[r²SCAN] Y2SiI in P63/mmc, #194: smallest principal value of the phonon-limited resistivity tensor at 300 K = 25.42 μΩ-cm, electrical resistivity anisotropy ratio (max/min) = 16.29, ρ_ph(77 K) from Ziman's formula with r2SCAN = 6.34 μΩ-cm, r2SCAN phonon-limited TCR at 300 K = 0.36 % per K, electron transport lifetime τ_tr at 300 K (Drude model, r2SCAN) = 13.5 fs, Drude plasma frequency calculated with r2SCAN = 3.13 eV
[PBEsol] Ca5N in P-3m1, #164: smallest principal value of the phonon-limited resistivity tensor at 300 K = 13.35 μΩ-cm, electrical resistivity anisotropy ratio (max/min) = 3.75, line resistivity at 8 nm linewidth and 300 K (square cross-section) = 29.3 μΩ-cm
[PBEsol] CsCl-type LuCd in Pm-3m, #221: smallest principal value of the phonon-limited resistivity tensor at 300 K = 18.84 μΩ-cm, electrical resistivity anisotropy ratio (max/min) = 1.00, ρ_ph(77 K) from Ziman's resistivity formula = 3.91 μΩ-cm, phonon-limited temperature coefficient of resistivity α (300 K) = 0.34 % per K, Drude relaxation time at 300 K = 11.1 fs, plasma frequency (PBEsol) = 4.84 eV
[r²SCAN] CsZn2Sb2 in I4/mmm, #139: smallest principal value of the phonon-limited resistivity tensor at 300 K = 25.46 μΩ-cm, electrical resistivity anisotropy ratio (max/min) = 97.67, ρ_ph(77 K) from Ziman's formula with r2SCAN = 8.59 μΩ-cm, r2SCAN phonon-limited TCR at 300 K = 0.34 % per K, electron transport lifetime τ_tr at 300 K (Drude model, r2SCAN) = 8.7 fs, Drude plasma frequency calculated with r2SCAN = 3.84 eV
[PBEsol] PbThTe in P4/nmm: smallest principal value of the phonon-limited resistivity tensor at 300 K = 8.12 μΩ-cm, electrical resistivity anisotropy ratio (max/min) = 22.64, ρ_ph(77 K) from Ziman's resistivity formula = 2.47 μΩ-cm, phonon-limited temperature coefficient of resistivity α (300 K) = 0.34 % per K, Drude relaxation time at 300 K = 22.1 fs, plasma frequency (PBEsol) = 4.31 eV
[PBEsol] Sc2RhPd in Fm-3m, #225: smallest principal value of the phonon-limited resistivity tensor at 300 K = 7.72 μΩ-cm, electrical resistivity anisotropy ratio (max/min) = 1.00, ρ_ph(77 K) from Ziman's resistivity formula = 1.37 μΩ-cm, phonon-limited temperature coefficient of resistivity α (300 K) = 0.36 % per K, Drude relaxation time at 300 K = 19.1 fs, plasma frequency (PBEsol) = 5.76 eV
[r²SCAN] Sc3Ru3SiAs2 in P-62m, #189: smallest principal value of the phonon-limited resistivity tensor at 300 K = 7.20 μΩ-cm, electrical resistivity anisotropy ratio (max/min) = 35.58, ρ_ph(77 K) from Ziman's formula with r2SCAN = 3.44 μΩ-cm, r2SCAN phonon-limited TCR at 300 K = 0.364 % per K, electron transport lifetime τ_tr at 300 K (Drude model, r2SCAN) = 17.3 fs, Drude plasma frequency calculated with r2SCAN = 3.72 eV
[r²SCAN] AcGe3 in P63/mmc, #194: smallest principal value of the phonon-limited resistivity tensor at 300 K = 15.42 μΩ-cm
[PBEsol] CaCd3 in Pm-3m, #221: smallest principal value of the phonon-limited resistivity tensor at 300 K = 15.91 μΩ-cm, electrical resistivity anisotropy ratio (max/min) = 1.00, line resistivity at 8 nm linewidth and 300 K (square cross-section) = 24.8 μΩ-cm
[r²SCAN] RbAlSn in P4/nmm, #129: smallest principal value of the phonon-limited resistivity tensor at 300 K = 43.08 μΩ-cm, electrical resistivity anisotropy ratio (max/min) = 139.73, ρ_ph(77 K) from Ziman's formula with r2SCAN = 12.73 μΩ-cm, r2SCAN phonon-limited TCR at 300 K = 0.35 % per K, electron transport lifetime τ_tr at 300 K (Drude model, r2SCAN) = 10.2 fs, Drude plasma frequency calculated with r2SCAN = 2.73 eV
[PBEsol] hexagonal PtPb: smallest principal value of the phonon-limited resistivity tensor at 300 K = 12.85 μΩ-cm, electrical resistivity anisotropy ratio (max/min) = 2.11, ρ_ph(77 K) from Ziman's resistivity formula = 3.51 μΩ-cm, phonon-limited temperature coefficient of resistivity α (300 K) = 0.34 % per K, Drude relaxation time at 300 K = 6.9 fs, plasma frequency (PBEsol) = 6.75 eV
[PBEsol] ScCu2Si2 in I4/mmm, #139: smallest principal value of the phonon-limited resistivity tensor at 300 K = 9.37 μΩ-cm, electrical resistivity anisotropy ratio (max/min) = 1.12, line resistivity at 8 nm linewidth and 300 K (square cross-section) = 31.9 μΩ-cm